Simulation summary

Compound  Case  Theory  Remark  Adsorption energy E$_{ads}$ (negative = exothermic) [eV]
N$_{2}$ on the (101) face of low-cristobalite SiO$_{2}$ bearing 4.9 single silanol groups per nm²  molecular adsorption, coverage 0.61 nm⁻²  RPBE-D3//r2SCAN+rVV10  the same calculation in r2SCAN+rVV10 missed its lab check  -0.14